Computed values

monoclinic SrMgZnN<sub>2</sub> (space group P2/m) (superlattice with 1/1 periodicity) was studied in PBE, where its E<sub>f</sub> equals -0.50 eV/atom.
Within revPBE+D3(BJ), monoclinic NaLiMgGeO<sub>4</sub> (space group C2/m) (superlattice with 2/2 periodicity) (remark: doubtful) is found to have a harmonic average of the effective mass of holes over crystal directions of 1.211 m0.
Within r2SCAN, a 2D sheet of WSeTe (bilayer, parallel stacking, Te above a hollow site) is found to have a calculated E<sub>g</sub> of 1.01 eV.
Within SevenNet-0 (machine-learned potential), orthorhombic YIrAl (space group Imma) is found to have a mean atomic volume of 18.5 A^3/atom.
tetragonal NbW (space group P4/nmm) (superlattice with 4/4 periodicity) was studied in PBE, where its mass per unit volume equals 13.49 g/cc, its ⟨d<sub>NN</sub>⟩ equals 2.792 Å, its cell parameter a equals 3.229 Å, its lattice parameter c equals 13.06 Å, its mean separation ⟨d⟩ between tungsten and its 8 closest neighbors equals 2.779 Å and its mean separation ⟨d⟩ between niobium and its 8 closest neighbors equals 2.836 Å.
monoclinic Cu<sub>4</sub>O<sub>2</sub>SeS (space group P2) (superlattice with 1/1 periodicity) was studied in LDA (VWN), where its electronic DOS in a window of about ±0.4 eV centered on the Fermi energy equals 0.416 states/eV per atom.
Within PBE+D3, trigonal ordered Al<sub>0.5</sub>Ga<sub>0.5</sub>N (space group P3m1) (superlattice with 1/1 periodicity) is found to have a calculated E<sub>g</sub> of 2.82 eV.
orthorhombic AgAuO (space group Cmme) was studied in PBEsol, where its electron effective mass equals 0.42 m0.
A 2D sheet of BiSbSTe<sub>2</sub> (bilayer, parallel stacking, Te over S) was studied in PBE+D3(BJ), where its interlayer binding energy of the bilayer equals 0.425 J/m².
A 2D sheet of tungsten disulphide (WS<sub>2</sub>) (bilayer, parallel stacking, S over S) was studied in PBE, where its ionisation energy equals 5.49 eV.
Within r²SCAN+D3(BJ), a 2D sheet of indium monosulfide (InS) is found to have an electron affinity χ of 4.39 eV.
Within HSEsol, a sheet of MoSTe is found to have a calculated E<sub>g</sub> of 1.67 eV.
caesium magnesium bromide (CsMgBr₃) (space group P6₃/mmc) was studied in PBEsol, where its electron effective mass equals 0.29 m0.
Within PBEsol, a 2D sheet of stannic oxide (SnO<sub>2</sub>) (bilayer, parallel stacking, O over O) is found to have an ionisation energy of 8.31 eV.
Within r²SCAN+D3(BJ), a 2D sheet of InGaSeTe (bilayer, 180° twist, Te on top of Se) (remark: doubtful) is found to have an electron affinity χ of 4.43 eV.
Within TPSS, hexagonal ordered Ti<sub>0.5</sub>Zr<sub>0.5</sub>N (space group P-6m2) is found to have an electronic DOS in a window of about ±0.4 eV centered on the Fermi energy of 0.288 states/eV per atom.
Within PET-OMAD-S (machine-learned potential), cubic Ta<sub>6</sub>SnSb (space group Pm-3) (superlattice with 1/1 periodicity) is found to have an E<sub>f</sub> of -0.12 eV/atom.
As measured, La2O3 (P-3m1) has a = 3.94, c = 6.13 Å (hexagonal) and a density of 6.51 g/cm³ (approximate). A-type lanthanum(III) oxide was studied in PBEsol, where its cell parameter a equals 3.905 Å, its lattice parameter c equals 6.036 Å, its mass per unit volume equals 6.789 g/cc, its ⟨d<sub>NN</sub>⟩ equals 2.418 Å and its mean separation ⟨d⟩ between lanthanum and its 7 closest neighbors equals 2.508 Å.
monoclinic Nb<sub>2</sub>W<sub>4</sub>IrPt (space group Pm) was studied in PET-OMat-S (machine-learned potential), where its bulk elastic modulus equals 261 GPa.
Within PBE+D3(BJ), a 2D sheet of TaSTe (bilayer, parallel stacking, S over Ta) is found to have a calculated E<sub>g</sub> of 0.00 eV.
Within r2SCAN, a 2D sheet of tungsten dioxide (WO<sub>2</sub>) (bilayer, one layer rotated by 180°, O at the hollow site) is found to have an electron affinity χ of 5.14 eV.
monoclinic CoCuAl<sub>2</sub> (space group P2<sub>1</sub>) was studied in PET-OMat-S (machine-learned potential), where its G<sub>VRH</sub> equals 67.40 GPa, its VRH-averaged elastic modulus E equals 173.7 GPa, its maximum zone-centre phonon frequency ω<sub>max</sub> of the modelled cell equals 391.1 1/cm, its Poisson's ratio ν<sub>H</sub> in the Hill approximation equals 0.289, its speed of sound (longitudinal, polycrystalline) equals 6.273 km s⁻¹ and its shear sound speed (polycrystalline) equals 3.418 km s⁻¹.
monoclinic SnGeSeS (space group Cm) (superlattice with 4/4 periodicity) was studied in PBE (remark: doubtful: the k-points may have missed a band edge, or a crossing of bands), where its calculated E<sub>g</sub> equals 0.21 eV.
trigonal LiCdB<sub>2</sub> (space group P-3m1) (superlattice with 2/2 periodicity) was studied in PBEsol, where its E<sub>f</sub> equals 0.22 eV/atom.
Within PBE, orthorhombic ordered AlAs<sub>0.5</sub>P<sub>0.5</sub> (space group Pmmn) (superlattice with 4/4 periodicity) is found to have a calculated E<sub>g</sub> of 0.00 eV.
Within WC, 4H-elemental silver is found to have an electronic DOS in a window of about ±0.4 eV centered on the Fermi energy of 0.271 states/eV per atom.
trigonal LaYBr<sub>3</sub>Cl<sub>3</sub> (space group P3) (superlattice with 2/2 periodicity) was studied in PBEsol, where its mass per unit volume equals 4.466 g/cc, its ⟨d<sub>NN</sub>⟩ equals 2.869 Å, its cell parameter a equals 7.648 Å, its lattice parameter c equals 8.425 Å, its mean separation ⟨d⟩ between chlorine and its 3 closest neighbors equals 2.891 Å and its mean separation ⟨d⟩ between bromine and its 3 closest neighbors equals 3.015 Å.
Within PBEsol, hexagonal Co<sub>3</sub>Ge<sub>2</sub> (space group P-6m2) is found to have a net magnetization of 0.37 μB/atom.
Within MACE-MPA-0 (machine-learned potential), AlGaNP (space group Pm) (2 + 2 superlattice) is found to have an E<sub>f</sub> of -0.51 eV/atom.
tetragonal InB<sub>2</sub>P<sub>2</sub>As (space group I-4m2) was studied in PBEsol, where its E<sub>f</sub> equals 0.03 eV/atom.
Within PET-OMAD-S (machine-learned potential), monoclinic ordered Sn<sub>0.5</sub>Si<sub>0.25</sub>Ge<sub>0.25</sub> (space group P2/c) (superlattice with 2/2 periodicity) is found to have a Debye temperature Θ<sub>D</sub> from the average sound velocity of 213.3 K.
Within PBE+D3(BJ), trigonal Tl<sub>2</sub>Al<sub>2</sub>SSe<sub>3</sub> (space group P3m1) is found to have a mass per unit volume of 5.796 g/cc, a ⟨d<sub>NN</sub>⟩ of 2.557 Å, a cell parameter a of 3.872 Å, a lattice parameter c of 16.14 Å and a mean separation ⟨d⟩ between aluminum and its 4 closest neighbors of 2.517 Å.